Simulation summary

formula  space group  case  theory  result
RbZnBe3F9  P-6c2  at 300 K  r2SCAN  lattice thermal conductivity 1.3 W/(m K); isotopically pure lattice thermal conductivity 1.3 W/(m K); lattice thermal diffusivity 0.57 mm²/s; heat capacity weighted anharmonic linewidth percent of frequency 4.7
BaBiAlS4  P21/m, monoclinic  conduction electrons  HSE06 + spin-orbit coupling  highest power factor over relaxation time (900 K) 19 ×10¹⁰ W/(m K² s)
IrOF2  Pca21  193Ir Mössbauer spectrum  r²SCAN+rVV10  quadrupole splitting (Ir) -1.85 mm/s; field gradient Vzz (Ir) -11.1 ×10²¹ V/m²; field gradient's asymmetry (Ir) 0.70
GdYCr2O8  I-4m2, tetragonal  -  HSE06  sizes of the largest moments within atomic spheres (Gd) 6.89 μB; sizes of the largest moments within atomic spheres (Cr) 0.80 μB